First-principles data

compound & symmetry & experiment & theory & result \\
\hline
ReTaO$_6$ & P2$_1$ & - & DFT-HSE06 & theoretical band gap 2.48 eV \\
(11$\bar{2}$0)-oriented MoW$_2$C$_3$ surface & R32 & - & RPBE & adsorption energy of whole N2 in RPBE -1.14 eV \\
(010)-oriented WV surface & Cmmm & - & r²SCAN+rVV10 & surface energy 3.45 J/m2 \\
thallium calcium chloride & Pnma & TlCaCl3 (phase not stated): density = 3.77 g/cm³ & r²SCAN+rVV10 & density 4.10 g/cm³; energy above competing phases 8 meV/atom; cohesive energy 3.88 eV/atom \\
Li11Ta3O12F2 & C2/m & - & r²SCAN+rVV10 & net magnetic moment 0.00 μB/atom \\
CsKCu4Si2 & P63/mmc & - & r²SCAN+rVV10 & volume 22.5 Å³/atom \\
B2 sodium fluoride & - & bulk modulus = 103 GPa (B2, powder, isothermal, high-pressure phase, extrapolated to zero pressure, derivative assumed 4, static compression) & DFT-r2SCAN & bulk modulus 60 GPa \\
Au$_2$Ca$_3$ & R$\bar{3}$ & - & DFT-PBE & formation energy -0.72 eV/atom \\
Ti(HPO3)2 & P-3 & - & DD-r²SCANH & theoretical band gap 6.20 eV \\
ReVO$_6$ & C2 & - & DFT-HSE06 & theoretical band gap 3.02 eV \\
aluminum oxide bromide & Pmmn & - & HSE06+D3 & formation energy -2.29 eV/atom \\
AgPtBa$_2$ & Pmn2$_1$ & - & DFT-r2SCAN & volume 32.3 Å³/atom \\
InAs under −2% strain & - & - & VASP (HSE06, coarse mesh) & log10 of the direct electron Auger coefficient Cn -27.59 cm⁶/s; log10 of the direct hole Auger coefficient Cp -27.60 cm⁶/s; height of the lowest X or L valley 1.08 eV \\
ZnRh2Te2 & P3m1 & - & DFT-r2SCAN & density 8.26 g/cm³; energy above competing phases 257 meV/atom; cohesive energy 3.58 eV/atom; states at Fermi level 0.73 per eV per atom \\
barium carbonate & R3m & - & DFT-r2SCAN & hole self-trapping energy 0.73 eV; depth of the self-trapped hole's level 1.84 eV \\
(105)-oriented PtLaGe$_2$ surface & Immm & - & RPBE & adsorption energy of H by RPBE -0.14 eV; adsorption energy of CH3 by RPBE 0.71 eV; adsorption energy of H less that of CH3 by RPBE -0.85 eV \\